Calculated properties

- amorphous InGaZnO4 (cooled at 3 K/ps), O atom (bonded to 3 In and 1 Ga at 1.85 to 2.30 Å), defect-free, quenched sample 8: HSE06 on r2SCAN geometries (remark: such values missed their lab check; a learned potential made the glass) ¹⁷O C_Q -3.29 MHz